Calculated properties

r2SCAN gives In2BiTe (space group P4/mmm) a magnetic moment per atom of 0.00 Bohr magnetons per atom. r2SCAN+rVV10 predicts that potassium iodide (KI) (space group Fm-3m) has a magnetic moment per atom of 0.00 Bohr magnetons per atom. vdW-DF3-opt2 gives As3Se2 (space group R-3m) a magnetic moment per atom of 0.00 Bohr magnetons per atom. r2SCAN gives WPd2 (space group Immm) a magnetic moment per atom of 0.00 Bohr magnetons per atom. HSE06 predicts that Li3Nb7O19 (space group P63) has a magnetic moment per atom of 0.00 Bohr magnetons per atom. HSEsol predicts that PbBi2MgTi2O9 (space group P3c1) has a magnetic moment per atom of 0.00 Bohr magnetons per atom. r2SCAN gives HfAuSn (space group F-43m) a magnetic moment per atom of 0.00 Bohr magnetons per atom. r2SCAN predicts that TiTa3 (space group Fm-3m) has a magnetic moment per atom of 0.29 Bohr magnetons per atom. r2SCAN gives Bi12WMo3Te2O36 (space group P1) a magnetic moment per atom of 0.00 Bohr magnetons per atom. r2SCAN predicts that Lu2PtTe (space group R-3m) has a magnetic moment per atom of 0.00 Bohr magnetons per atom. r2SCAN gives Ti2GaO (space group P6_3/mmc) (remark: the magnetic order is undecided) a magnetic moment per atom of 0.00 Bohr magnetons per atom. r2SCAN gives LiBaC12 (space group P6/mmm) a magnetic moment per atom of 0.00 Bohr magnetons per atom. r2SCAN predicts that Zr3TiBe2B6 (space group P6/mmm) has a magnetic moment per atom of 0.00 Bohr magnetons per atom. r2SCAN+rVV10 predicts that Be4GeTe5 (space group P63mc) has a magnetic moment per atom of 0.00 Bohr magnetons per atom. HSE06+D3 gives Bi2Sn2Te2S3 (space group P-3m1) a magnetic moment per atom of 0.00 Bohr magnetons per atom. r2SCAN+rVV10 predicts that Ge4O3F9 (space group R3) has a magnetic moment per atom of 0.00 Bohr magnetons per atom. r2SCAN predicts that MgHfB4 (space group P6/mmm) has a magnetic moment per atom of 0.00 Bohr magnetons per atom. r2SCAN+rVV10 predicts that ReGaGe (space group I4mm) has a magnetic moment per atom of 0.00 Bohr magnetons per atom. r2SCAN+rVV10 gives PtSnS (space group Pca2_1) a magnetic moment per atom of 0.00 Bohr magnetons per atom. r2SCAN gives Ca2Pd4Sn3 (space group Cmce) a magnetic moment per atom of 0.00 Bohr magnetons per atom. HSE06 predicts that RbZn2InO4 (space group R-3m) has a magnetic moment per atom of 0.00 Bohr magnetons per atom. r2SCAN predicts that strontium germanate (SrGeO3) (space group P-1) has a magnetic moment per atom of 0.00 Bohr magnetons per atom. r2SCAN+U gives Ba6Ni5O15 (space group R32) (remark: the magnetic order is undecided) a magnetic moment per atom of 0.08 Bohr magnetons per atom. r2SCAN gives KBa6Nb3O13 (space group P4mm) a magnetic moment per atom of 0.00 Bohr magnetons per atom. HSE06+D3 predicts that Rb2HfO3 (space group Cmcm) has a magnetic moment per atom of 0.00 Bohr magnetons per atom. r2SCANh predicts that ZnP2 (space group P41212) has a magnetic moment per atom of 0.00 Bohr magnetons per atom. r2SCAN gives SnW2O8 (space group P2/c) a magnetic moment per atom of 0.00 Bohr magnetons per atom. r2SCAN+rVV10 gives In3BrCl3 (space group R3c) a magnetic moment per atom of 0.00 Bohr magnetons per atom. r2SCAN gives ScGaO3 (space group Pbcn) a magnetic moment per atom of 0.00 Bohr magnetons per atom. r2SCAN+rVV10 predicts that HfAs2S2 (space group P-3m1) has a magnetic moment per atom of 0.00 Bohr magnetons per atom. r2SCAN+rVV10 gives V2O5 (space group Pnma) a magnetic moment per atom of 0.00 Bohr magnetons per atom. r2SCAN predicts that CaY5P2S4 (space group P-3m1) has a magnetic moment per atom of 0.00 Bohr magnetons per atom.